Simulation summary

Q: What does DFT (r2SCAN) give for Ni5Pt (Cm)?
A: The average Bader volume of Ni is 10.6 Å³ and the average Bader volume of Pt is 16.0 Å³.

Q: What does DFT (r2SCAN) give for Y2Pd2Ge3 (Cmcm)?
A: The L* (CIELAB colour) is 75, the colour parameter a* is -1, the CIELAB b* is 0.00 and the C*_ab is 1.

Task: estimate the hybrid DFT (HSE06) result for Sr3SiO5 (P4/ncc).
Answer: calculated E_g (direct) 5.59 eV and calculated E_g (with SOC) 5.56 eV

Q: What does hybrid DFT (HSE06) give for Na2MgTe2 (Ibam)?
A: The calculated energy gap is 2.96 eV.